Computed values

| Formula | Symmetry | Case | Functional | Result |
|---|---|---|---|---|
| (11-20)-oriented BaGdO2 surface | R-3m, no. 166 | 5.3 Å film | HSE06 | density of states within about 0.2 eV of the Fermi level 0.282 states/eV per atom; spin polarisation near the Fermi level 62.91 %; largest spin moment on one atom 7.028 μB |
| (110)-oriented CaMgYZn surface | P4mm, no. 99 | 10.1 Å film | HSE06 | density of states within about 0.2 eV of the Fermi level 0.577 states/eV per atom |